Computed values

Q: What does r²SCAN+rVV10 give for a shorted capacitor of polar (Pca21) Hf0.5Zr0.5O2 (001) between Mo(110) electrodes (8 cation planes thick, ordered alloy, bcc Mo strained to fit the film, abrupt single-domain model, polarization counted from cubic fluorite, with Hf in place of all the outermost cations at its top interface, polarized toward the top interface, at the interface that the polarization points away from) (remark: not checked against measurements)?
A: The areal density of contacts from the film's Hf to the electrode's Mo is 12.6 per nm², the shortest length of contacts from the film's Hf to the electrode's Mo is 2.94 Å and the mean length of contacts from the film's Hf to the electrode's Mo is 3.41 Å.